Simulation summary

Formula & Symmetry & Method & Remark & Energy of mixing from MgZn3O4 and MgCd3O4 in the Cmc21 structure [meV/atom] \\
\hline
ordered Mg0.25Zn0.625Cd0.125O & P1 & r2SCAN+rVV10 & doubtful: it includes the strain energy of another functional's geometry & 12.80 \\